r2SCAN predicts that Ba3PtGa2 (space group C2/c) has an electric field gradient Vzz at Ga of -8.12 ×10²¹ V/m², a η of the EFG at Ga of 0.20, a Ga quadrupolar coupling magnitude of 33.6 MHz and a maximum gallium nuclear quadrupole resonance (NQR) frequency of 16.9 MHz.
r2SCAN predicts that Sn5GaMn6Sc (space group P-6m2, No. 187) has an electric field gradient Vzz at Sc of -0.88 ×10²¹ V/m², a η of the EFG at Sc of 0.43, a Sc quadrupolar coupling magnitude of 4.66 MHz, a maximum scandium nuclear quadrupole resonance (NQR) frequency of 0.980 MHz, an electric field gradient Vzz at Mn of -4.74 ×10²¹ V/m² and a η of the EFG at Mn of 0.61.